- amorphous In-Zn oxide (In:Zn = 1:3), In atom (bonded to 6 O at 2.09 to 2.58 Å), defect-free, quenched sample 1: LAK on r²SCAN geometries (remark: such values missed their lab check, which had only other elements; a learned potential made the glass) nuclear quadrupole interaction constant C_Q(¹¹⁵In) 264 MHz
- Be-Si co-doped wurtzite GaN with 16.7% Be and 16.7% Si on the cation sites, stress-free, one quasi-random Ga32Be8Si8N48 cell: HSE06 (remark: not checked against measurements) c-axis longitudinal acoustic velocity with piezoelectric stiffening 8.78 km/s
- p(2×1)-O/Mo(110) (0.5 ML, threefold hollow), surface Mo atom (bonded to 2 O and 10 Mo, and to O of the adsorbate; 1.1 Å below the adsorbate-free surface's top heavy atom) beside reacted MeSO3H (split into CH3O3S (on Mo) and H (on O)), coverage 0.89 per nm²: r²SCAN ΔSCF on r²SCAN+rVV10 geometries (remark: its lab check passed, but had no case like this; other products may be lower) Mo 3d5/2 core-level binding energy relative to EF (calibrated against one experimental peak) 228.40 eV, EB(Mo 3d5/2) − EB(substrate Mo 3d5/2) 0.50 eV, Mo 3d5/2 core-level shift excluding final-state screening, relative to the same line of the substrate 0.58 eV, final-state (screening) contribution to the Mo 3d5/2 binding energy shift from the substrate line -0.08 eV
- ferroelectric LiTaO3 [R3c], Si on O's site: DD-RSH-CAM (remark: a further charge may be stable) maximum stable charge state 6 e, lowest stable defect charge state -2 e
- amorphous SiO₂ with 4.1 OH/nm², reaction triazole → C2H2N3* + H* (by N-H scission, opening one of the surface's Si-O bonds; triazole = 1,2,4-triazole), 1.45 nm² cell: HSE06-D3(BJ)//r²SCAN+rVV10 (remark: not checked against measurements; one patch of a glass that a learned potential made; the slab has a lower form) ΔE_rxn (separated reactants → adsorbed products) -0.07 eV
- one lithium atom on an unsupported 1T-phase HfSe₂ monolayer with one selenium vacancy on the upper side: r²SCAN+rVV10 (remark: this method missed its lab check; a site away from the opening is lower) binding energy at the most stable site, relative to the free atom (positive = bound) 2.44 eV, lowest-energy-site energy with respect to bulk lithium -0.82 eV, energy of the most strongly bound site measured from the adatom state on the pristine sheet 0.25 eV
- vapor-phase conversion of NbF₅ and SiCl₃ into NbF₄ and SiCl₃F by an abstraction mechanism: ωB97X-D3(BJ) r(Nb–F) of the reacting bond in the first reactant 1.87 Å, Nb–F Mayer bond order in the first reactant (reacting bond) 0.93, net charge on the Nb atom in reactant 1 by Hirshfeld partitioning 1.16 e
- amorphous indium gallium zinc oxide with an atomic ratio of In:Ga:Zn = 2:2:1, O atom (bonded to 3 In at 2.02 to 2.32 Å), defect-free, quenched sample 3: LAK on r²SCAN geometries (remark: such values missed their lab check; a learned potential made the glass) nuclear quadrupole coupling constant C_Q of ¹⁷O 4.14 MHz
- bare (111)-oriented iridium surface, C atom (in CH3; bonded to 3 H, and to Ir of the surface) of the adsorbed product of the step InMe3 → InMe2* + Me*, coverage 0.98 per nm²: PBEsol ΔSCF on r²SCAN+rVV10 geometries (remark: its lab check passed, but had no case like this; the product may have lower forms) C 1s core-level binding energy relative to EF (calibrated against one experimental peak) 282.92 eV
- OH- and H-passivated Si(100)-2×1 (one of each per dimer, OH lining one side of the row and H the other), surface Si atom (bonded to O and 2 Si, and to N of the adsorbate; 1.4 Å below the adsorbate-free surface's top heavy atom) beside reacted Sn(NMe2)4 (split into C6H19N3Sn (with H from the slab, on Si) and C2H6N (on Si)), coverage 0.85 per nm²: r²SCAN+rVV10 (remark: other products may be lower) d(Si–O) 1.66 Å, Si-Si bond length (min) 2.36 Å, length of the longest silicon–silicon bond 2.37 Å, substrate–adsorbate bond distance d(Si–N) 1.75 Å
- a parallel bilayer of SnSe2 in AbC AbC stacking, sites lettered from the bottom, anions in capitals: rev-vdW-DF2 (remark: not checked against measurements) VB edge position relative to E_vac on the upper side -6.102 eV, conduction band minimum relative to the top vacuum level -5.557 eV
- the gas-phase reaction WCl5 + Si(OOH)(OSiH3)3 → W(OOSi(OSiH3)3)Cl4 + HCl, second reactant: a molecular model of a hydroperoxide; surface modeled: silica: PBE0-D3(BJ)//ωB97X-D3(BJ) (remark: not checked against measurements; strong spin-orbit coupling is left out) enthalpic barrier at 298 K from infinitely separated reactants along the doublet reaction path -3.2 kJ/mol
- Ru (0001), bare, reaction CoCp(CO)2 → Co(C5H5)(CO)* + CO* (CoCp(CO)2 = dicarbonyl(cyclopentadienyl)cobalt) at a full inhibitor layer of (dimethylamino)trimethylsilane (bound by SiMe3(NMe2) → SiC5H14N* + ½ H2; 1.9 per nm²), 1.57 nm² cell: optB88-vdW//r²SCAN+rVV10 (remark: not checked against measurements; from a constrained structure, not a true saddle; the inhibitors move aside, over an unknown barrier; the top may be a constrained point on the way into the layer) ETS − E(separated reactants) 0.49 eV
- rhombohedral Sb₂Te₃ [R-3m], Crᵢ: r²SCAN+rVV10 QTAIM charge of the Cr atom with the defect in the +1 charge state 0.86 e
- 4H-SiC, V_C–V_C pair, on the quasi-cubic site of C and the quasi-cubic site of C, net spin 1 μB at charge -1 and 0 μB at charge -2: HISS (remark: such values missed their lab check) vertical optical ionization energy, electron to the conduction band, initial charge state -2 0.98 eV, vertical emission energy for radiative capture of a hole by the defect in charge state -2 2.70 eV
- interstitial H in loosely packed, low-density amorphous InGaZnO₄ (4.75 g/cm³), charge -1, as a hydroxyl whose O is bonded to Ga at 1.85 Å, In at 2.40 Å, In at 2.46 Å, with the next O 1.58 Å from H: r2SCAN (remark: a learned potential made the glass; this method's wavenumbers just missed their lab check) harmonic O–H stretch wavenumber 2815 cm-1, r(O–H) 1.009 Å, Bader atomic charge of H 0.62 e
- cyclo[CH(SiI₃)CHCHCHCH](ads) → cyclo[CH(SiI₂)CHCHCHCH](ads) + I(ads) over Si-terminated Mo₃Si (110): rev-vdW-DF2 length of the breaking Si-I bond in the transition state 4.05 Å, imaginary frequency of the transition state (magnitude, rigid slab) 23 cm-1, net Bader charge on the adsorbate in the activated complex -0.63 e, zero-point energy correction to the forward activation energy -0.01 eV
- Cu atom occupying an Ru site in amorphous Ru₃₇Ta₃₇N₂₆, mean over sites: PBEsol on r²SCAN geometries (remark: not checked against measurements; a learned potential made the glass; only 2 sites gave a value; sites were chosen for an easy hop of the host's atom) activation barrier for a jump into an adjacent vacant Ru site 0.78 eV
- polar o-phase ZrO₂:Ge (12.5% of cations) with the Ge atoms clustered on neighbouring sites, stress-free, Zr28Ge4O64 cell: r²SCAN+rVV10 effective coordination number of germanium 5.8, average first-shell bond length of Ge 1.923 Å, effective coordination number of zirconium 6.4, average first-shell bond length of Zr 2.130 Å, effective coordination number of oxygen 3.1, average first-shell bond length of O 2.095 Å
- gas-phase dissociative electron attachment e⁻ + IrCp(CNMe) → Ir(CNMe) + Cp⁻, CNMe: methyl isocyanide: B2GP-PLYP-D3(BJ)//ωB97X-D3(BJ) (remark: not checked against measurements; a ground state's spin is unsure) thermodynamic energy threshold E_thr at 0 K 1.38 eV
- cleavage of adsorbed CH₃C into CH₃* and C* at the γ-TiAl(110) surface terminated by Al atoms: harmonic transition-state theory on RPBE//rev-vdW-DF2 log₁₀ of the forward rate constant kf (s⁻¹) at 200 °C -0.9, log₁₀ of the forward rate constant kf (s⁻¹) at 300 °C 1.5, log₁₀ of the forward rate constant kf (s⁻¹) at 400 °C 3.2
- single Ag atom on free-standing graphene with a divacancy, 4 rim atoms replaced by N and O in turn: RPBE on r²SCAN+rVV10 geometries (remark: not checked against measurements) cross-layer diffusion barrier starting at the landing site 1.49 eV
- an O vacancy near the interface of amorphous Al2O3 on amorphous SiO2, 1.7 Å into the amorphous SiO2 from interface 1, at a site bonded to 2 Si: TASK (remark: one site in one model; a metastable level in HSE06; the same calculation in HSE06 missed its lab check) E(+1/0) − EV, with EV of amorphous Al₂O₃ 1.77 eV
- Ga vacancy near the interface of amorphous Al₂O₃ on amorphous InGa₃Zn₂O₈, 2.2 Å into the amorphous InGa3Zn2O8 from interface 1: HISS (remark: one site in one model; the same calculation in HSE06 missed its lab check) E(+2/+1) − EV, with EV of amorphous InGa₃Zn₂O₈ 1.44 eV
- the (-212) twin boundary in monoclinic HfO2: r2SCAN (remark: not checked against measurements) work of separation of the perfect crystal along the grain boundary planes 3.31 J/m^2
- adsorbate-free (111) surface of CoSi₂ with Si/Co/Si as its top three atomic layers, N atom (bonded to 2 C and Ta, and to Si of the surface) of intact adsorbed Ta(NMe2)5, coverage 0.91 per nm²: PBEsol ΔSCF on r²SCAN+rVV10 geometries (remark: its lab check passed, but had no case like this; at best metastable, as a reacted form is lower) N 1s core-level binding energy relative to EF (calibrated against one experimental peak) 399.12 eV
- AlH₂(OH₂)⁺ formation from gas-phase AlH₃(OH₂) (e⁻ + AlH₃(OH₂) → AlH₂(OH₂)⁺ + H + 2e⁻): B2GP-PLYP-D3(BJ)//ωB97X-D3(BJ) (remark: not checked against measurements) thermodynamic energy threshold E_thr at 0 K 9.18 eV
- one N atom replacing one O atom in amorphous In-Ga oxide (In:Ga atomic ratio 1:2), at an O site originally bonded to Ga at 1.89 Å, Ga at 2.10 Å, In at 2.21 Å, In at 2.24 Å: r2SCAN (remark: a learned potential made the glass; not checked against measurements, and a related check on crystals missed; a single hole may be bound too weakly; one site in one model) effective U parameter (correlation energy) -0.30 eV
- gaseous TiCl3(OSiMe3), name: trichloro(trimethylsiloxo)titanium: ωB97M-V without VV10//ωB97X-D3(BJ) permanent dipole moment (PDM) 3.62 D
- near-interface trivalent silicon (two Si back bonds, one O back bond), HfO₂/SiO₂ bilayer on Si(001), 0.6 Å into the Si from interface 1, the upper (001) face of Si against SiO2, total charge 0, reaction: Si• + HCl → Si-Cl + H: r2SCAN (remark: one path at one site in one model; the released atom ends up bonded, not free; not checked against measurements) forward barrier height 0.46 eV
- bare (110)-oriented tungsten surface, surface W atom (bonded to 10 W, and to C of the adsorbate; level with the adsorbate-free surface's top heavy atom) beside intact adsorbed HCOOH, coverage 0.88 per nm²: r²SCAN ΔSCF on r²SCAN+rVV10 geometries (remark: its lab check passed, but had no case like this) W 4f7/2 core-level binding energy relative to EF (calibrated against one experimental peak) 31.09 eV, EB(W 4f7/2) − EB(substrate W 4f7/2) -0.30 eV, W 4f7/2 core-level shift excluding final-state screening, relative to the same line of the substrate -0.15 eV, final-state (screening) contribution to the W 4f7/2 binding energy shift from the substrate line -0.15 eV
- c-BN, P_N, neutral, 1e20 defects/cm³: r²SCAN + T-matrix and Boltzmann transport (remark: this method missed its lab check) suppression of the phonon thermal conductivity at 300 K 37 %, 1/κ_defective − 1/κ_pristine at 300 K 0.72 m K/kW